Simulation summary

crystal  space group  system  functional  result
MgCu2Zn  P4/mmm  -  DFT (PBEsol)  density of states within about 0.2 eV of the Fermi energy 0.262 states/eV per atom; isotropically averaged Drude plasma energy 8.863 eV; basal-plane Drude plasma energy ħω_p 8.824 eV; Drude plasma frequency for light polarized along c 8.938 eV; mean ρ_0 × λ over crystal directions 7.760 10⁻¹⁶ Ω m²; ab-plane ρ × λ 7.731 10⁻¹⁶ Ω m²
Cu1 Rh1 Sc1 Zr1  F-43m  under biaxial strain of +2.25% in the (001) plane, other dimensions fixed  HISS  density of states within about 0.2 eV of the Fermi energy 0.546 states/eV per atom; average band velocity magnitude at E_F 5.267 10⁵ m/s; strain energy 16.28 meV per atom; average in-plane stress (σ_xx + σ_yy)/2 (tensile > 0) 6.483 GPa
Bi1 Sc2 Se1  R-3m  -  MS-B86bl  density of states within about 0.2 eV of the Fermi energy 0.498 states/eV per atom; average band velocity magnitude at E_F 4.579 10⁵ m/s
Hf1 Nb2 S6  P-31m  -  DFT (LDA)  density of states within about 0.2 eV of the Fermi energy 0.544 states/eV per atom